DFT results

formula  space group  system  method  remark  result
TiCrSb2  P-3m1  (10-10) surface, 10.5 Å film  DFT (PBEsol)  -  total magnetic moment per atom 0.7 μ_B/atom
YSc4AlInN7  Cm, monoclinic  -  DFT (PBE)  doubtful: it includes the strain energy of another functional's geometry  energy relative to the composition-weighted average of YSc4In2N7 and YSc4Al2N7 in their Cm forms 10.55 meV atom⁻¹
body-centered cubic W  -  -  TPSS  -  DOS within ~0.4 eV of EF 0.481 states/eV per atom
Ti2RuAl  P4/mmm  (110) surface, 8.8 Å film  MACE-MPA-0 (machine-learned potential)  -  E_surf 1.7 J/m^2